CoIr7 (Fm-3m), Rh_Co center, 1-in-4 replacement
functional: DFT (PBEsol)
remark: doubtful
ΔE_sub: -0.33 eV

SnAlTi4C2 (P-6m2), (11-20) slab, film 4.6 angstroms in thickness
functional: hybrid DFT (HSE06)
remark: doubtful: it includes the strain energy of another functional's geometry
surface energy: 2.42 J/m^2

Pd2Sc3 (P4/mmm), (110) slab, film 6.9 angstroms in thickness
functional: hybrid DFT (HSE06)
workfunction: 3.48 eV

1T-NbS2 (P-3m1), Ge_S center, 1-in-18 replacement
functional: optB88-vdW
mean density of states in a window of roughly ±0.4 eV centred on E_F: 0.530 states/eV per atom

Ni2YB2C (I4/mmm)
functional: r2SCAN+rVV10
remark: doubtful: it includes the strain energy of another functional's geometry
E_f: -0.59 eV/atom

MoW2Ta (P4mm)
functional: WC
mean density of states in a window of roughly ±0.2 eV centred on E_F: 0.413 states/eV per atom
mean Fermi speed: 7.422 10⁵ m/s

Al2CoSi2 (C2/m), (010) slab, film 5.5 angstroms in thickness
functional: vdW-DF3-opt1
workfunction: 4.90 eV

Bi2Ca2O7 (Imma), As_Bi center (site 1 of 2), 1-in-8 replacement
functional: MACE-MPA-0 (machine-learned potential)
ΔE_sub: -1.21 eV